Calculated properties

MgSnSb2 (space group R3m), Cu substituting for Mg, 14.3% Cu; r2SCAN meta-GGA; cell parameter a: 4.586 Å; unit-cell edge length c: 22.41 Å; mean dopant-site bond length (CN = 4): 2.530 Å; ΔV_atom/V_atom: -2.320 %
TiVMnFe (space group P4mm, tetragonal), (110) slab, 8.1 Å thick film; DFT (PBEsol) (remark: doubtful); density of states within about 0.2 eV of the Fermi energy: 1.023 states/eV per atom